First-principles data

With DFT (PBEsol), we obtain for tetragonal Ba₂CuInO₃S (P4/nmm) (+1.5% shear strain between [110] and [001]) (remark: doubtful: the cells may differ in a second way, such as a distortion that only some of them made, so their differences needn't come from the stated change) a strain energy per atom of 0.457 meV atom⁻¹.